Relaxed structures from a DFT study of B on Si's site next to S on C's site in SiC (P63mc); 4H polytype, on the Si site with 4 C at 1.88 to 1.89 Å and the C site with 4 Si at 1.88 to 1.90 Å

They can include metastable forms, forms that only their symmetry keeps from distorting, and reference structures, such as a clean host or a free molecule. Many lattices were held, and may come from another functional. Learned potentials proposed many of the starting structures, and made any amorphous part.

A supercell with the defect (1 B, 79 C, 1 S and 79 Si atoms, charge +1), relaxed in r2SCAN:
160
Lattice="-6.1558 10.6622 0 7.6948 -2.6655 -10.0772 -12.3116 -5.3311 0" pbc="T T T"
Si -0.012 -5.322 -10.069
Si 1.527 -2.628 -10.073
Si 4.632 -2.634 -10.074
Si -6.179 -0.029 -10.075
Si -3.042 0.032 -10.066
Si 0.004 0.017 -10.07
Si -7.732 2.656 -10.075
Si 1.534 2.655 -10.071
Si -0.009 5.285 -10.065
Si 3.068 5.321 -10.075
B -1.276 2.517 -9.961
Si -4.814 2.551 -9.994
Si -3.076 5.561 -9.995
C -1.505 2.648 -8.291
C -6.153 -5.328 -8.192
C -3.077 -5.331 -8.192
C -7.694 -2.666 -8.191
C -4.614 -2.66 -8.193
C -1.536 -2.664 -8.191
C 1.54 -2.663 -8.185
C 4.62 -2.662 -8.187
C -9.234 -0.001 -8.187
C -6.16 -0.002 -8.188
C -3.074 0 -8.188
C 0.007 -0.004 -8.183
C 3.081 0 -8.188
C -10.774 2.663 -8.191
C -7.699 2.662 -8.188
C -4.628 2.659 -8.165
C 1.548 2.661 -8.184
C -6.157 5.334 -8.19
C -3.076 5.344 -8.166
C 0.004 5.332 -8.185
Si -4.617 -6.222 -7.567
Si -6.155 -3.551 -7.568
Si -3.075 -3.551 -7.567
Si -0.002 -3.549 -7.553
Si -7.699 -0.893 -7.556
Si -4.615 -0.883 -7.565
Si -1.533 -0.889 -7.556
Si 1.541 -0.884 -7.553
Si 4.618 -0.884 -7.562
Si -9.24 1.774 -7.553
Si -3.042 1.776 -7.587
Si 0.006 1.775 -7.564
Si 3.081 1.776 -7.556
Si -7.697 4.44 -7.563
Si -1.518 4.415 -7.586
Si 1.542 4.437 -7.556
Si 0.002 7.107 -7.554
Si -6.176 1.764 -7.531
Si -4.628 4.451 -7.549
Si -3.074 7.132 -7.532
C -7.701 -6.223 -5.67
C -9.233 -3.555 -5.661
C -6.156 -3.551 -5.671
C -3.077 -3.552 -5.672
C -10.772 -0.889 -5.662
C -7.696 -0.888 -5.66
C -4.617 -0.875 -5.672
C -1.539 -0.893 -5.66
C 1.538 -0.889 -5.66
C -12.31 1.779 -5.658
C -9.235 1.779 -5.658
C -3.069 1.785 -5.684
C -0.001 1.776 -5.667
C -10.773 4.441 -5.672
C -7.686 4.438 -5.673
C -4.618 4.444 -5.664
C -1.539 4.435 -5.683
C -6.157 7.107 -5.659
C -3.078 7.111 -5.652
C -6.16 1.778 -5.65
Si -6.166 -5.337 -5.077
Si -4.616 -2.648 -5.078
Si -3.073 0.008 -5.05
Si -9.22 5.324 -5.078
Si -7.697 -2.665 -5.043
Si -1.539 -2.67 -5.032
Si -9.236 0 -5.037
Si -6.159 0.001 -5.037
Si -0.001 0 -5.04
Si 3.075 0 -5.041
Si -13.848 2.666 -5.036
Si -10.769 2.668 -5.032
Si -7.699 2.668 -5.029
Si -4.61 2.665 -5.044
Si -1.534 2.666 -5.043
Si 1.538 2.665 -5.041
Si -6.156 5.333 -5.032
Si -3.073 5.327 -5.044
Si 0 5.328 -5.045
Si -4.619 7.999 -5.032
C -9.236 -5.334 -3.151
C -10.773 -2.667 -3.151
C -4.618 -2.647 -3.175
C -12.311 0.003 -3.153
C -3.077 0.004 -3.157
C -4.613 2.665 -3.156
C -1.536 2.667 -3.154
C -12.326 5.324 -3.174
C -9.221 5.325 -3.19
C -3.078 5.329 -3.155
C -7.695 -2.665 -3.147
C -9.234 0.002 -3.149
C -6.157 0.004 -3.149
C -0.002 -0.005 -3.15
C -13.852 2.667 -3.148
C -10.764 2.677 -3.132
C -7.698 2.674 -3.14
C -6.162 5.329 -3.143
C -7.699 7.983 -3.133
C -4.62 7.994 -3.147
Si -10.767 6.218 -2.768
Si -10.778 -4.444 -2.522
Si -7.706 -4.441 -2.531
Si -12.309 -1.774 -2.522
Si -9.238 -1.774 -2.521
Si -6.163 -1.767 -2.53
Si -3.068 -1.767 -2.529
Si -13.852 0.884 -2.523
Si -10.77 0.893 -2.517
Si -7.698 0.895 -2.519
Si -4.614 0.892 -2.522
Si -1.535 0.892 -2.524
Si -12.314 3.544 -2.524
Si -15.395 3.55 -2.519
Si -9.223 3.574 -2.483
Si -6.15 3.552 -2.515
Si -3.074 3.553 -2.522
Si -7.703 6.2 -2.484
Si -4.619 6.216 -2.519
Si -6.158 8.879 -2.515
C -10.786 -4.447 -0.627
C -12.304 -1.766 -0.627
C -9.235 -1.774 -0.625
C -6.17 -1.755 -0.627
C -13.856 0.878 -0.628
C -10.762 0.914 -0.624
C -7.703 0.905 -0.625
C -4.614 0.891 -0.625
C -1.531 0.899 -0.628
C -15.397 3.549 -0.624
C -12.326 3.532 -0.622
C -6.144 3.548 -0.622
C -3.074 3.552 -0.627
C -9.199 3.659 -0.569
C -7.764 6.14 -0.569
C -13.875 6.222 -0.627
S -10.662 6.157 -0.583
C -4.624 6.215 -0.625
C -9.219 8.91 -0.625
C -6.172 8.863 -0.622
Si -13.843 -2.655 -0.004
Si -10.777 -2.665 -0.003
Si -12.304 0.012 -0.003
Si -9.235 0.008 -0.001
Si -4.612 2.669 0.001
Si -3.085 5.324 -0.002
Si -6.167 10.649 -0.001
